Formula; System; Functional; Remark; Result
(Sr + Ta)-doped rutile TiO2 (16-f.u. cell, Ti sites substituted with 1 Sr and 2 Ta); space group P1, lowest-energy configuration sampled, fully relaxed at zero pressure, a ≤ b in the parent rutile frame; DFT-LDA; "not checked against measurements; the rutile cell can't hold a distortion that may lower it; undoped rutile TiO2 comes out much too soft; includes local shifts around the defects"; "mean polar off-centring of titanium along the a axis 0.030 angstrom; mean Ti polar displacement ⟨ub⟩ 0.006 angstrom; average polar displacement of Ti along c 0.037 angstrom"
GaP (F-43m) at a substitutional Si doping level of 7.7×10²⁰ cm⁻³ (Ga-site dopant fraction x = 3.12%); neutral dopants on a regular lattice, r2SCAN cell of the dopant-free crystal, SOC off; TASK on r²SCAN geometries; not checked against measurements; "doping-induced valence band edge shift (aligned at the host cores) -0.053 eV; remaining spectral weight at the top of the valence band 98 %; atom-projected weight of Si at the valence band edge EV 0.3 %; CBM energy of the doped crystal relative to the pristine CBM, after alignment at the host cores -0.135 eV; spectral weight retained by the conduction band edge 88 %; Si character of the CBM 4.9 %"
β-Ga2O3; substitutional lithium impurity at the gallium site (Li_Ga), charge +1, spin 3/2, on the Ga site with 4 O at a mean 1.84 Å, about Cs symmetry, nucleus: O with 3 Ga at 1.85 to 2.01 Å, 4.91 Å from the atom with the most spin, mean of 2 alike; hybrid DFT (HSE06); the ground state is unsure; "Fermi contact hyperfine coupling a_iso of ¹⁷O -12.3 MHz; axial component of the ¹⁷O hyperfine tensor, (A∥ − A_iso)/2 -8.45 MHz; ¹⁷O nuclear quadrupole coupling e²Qq/h 3.12 MHz; asymmetry parameter η 0.10; spin density integrated over the atom's Voronoi cell 0.143 electrons; PAW-sphere s spin population of the atom 0.005 electrons"
pristine Ir(111); band of the antisymmetric C-H stretch of CH3 bonded to Pt (6 modes per cell) at the reacting site after the step Pt(MeCp)Me3 → C9H15Pt* + H* (Pt(MeCp)Me3 dissociates at a C-H bond of the ring's methyl), supercell cross-section 1.0 nm²; r²SCAN+rVV10; "such values missed their lab check in r2SCAN+rVV10; the product may have lower forms"; "mean harmonic wavenumber weighted by IR intensity 3124 cm⁻¹; ν_anh (Morse estimate) 2994 cm⁻¹; harmonic frequency with H replaced by D 2317 cm⁻¹"
Rh(Me-amd)(CO)2 adsorbed on Rh(111) precovered with 5.7 NH per nm²; 1.57 nm² cell, Me-amd: N,N'-dimethylacetamidinate; RPBE//rev-vdW-DF2; the same calculation in rev-vdW-DF2 missed its lab check on clean surfaces; chemisorption or physisorption energy (negative if bound) -0.26 eV
F on O's site in amorphous In-Ga oxide (In:Ga = 1:1); at an O site originally bonded to Ga at 1.88 Å, Ga at 1.90 Å, In at 2.18 Å; DFT (r2SCAN); "a learned potential made the glass; not checked against measurements; one site in one model; one of its charges may have a lower form; a lower form exists; may include the glass's own relaxation; it settled at another place or with other bonds"; Ec − ε(1+/1-) -1.04 eV
the aqueous conversion of [Cd(C3H3O4)(H2O)5]⁺ (octahedral, singlet, ligand bound by 1 carboxyl O, protonated at carboxyl O) to [Cd(C3H3O4)(H2O)6]⁺ (pentagonal bipyramidal, singlet, ligand bound by 1 carboxyl O, protonated at carboxyl O); "balanced by liquid water; ligand, in any protonation state: malonate"; LC-ωPBE-D3(BJ)/SMD//B3LYP-D4 with no outer waters; not checked against measurements; ΔG° at 25 °C 27.7 kJ/mol
amorphous In-Ga-Zn-O (In:Ga:Zn = 2:3:1); O atom (bonded to 2 In and 1 Ga at 1.82 to 2.17 Å), quenched, defect-free, sample ID 3; LAK on r²SCAN geometries; "such values missed their lab check; a learned potential made the glass"; ¹⁷O quadrupolar coupling constant C_Q 4.17 MHz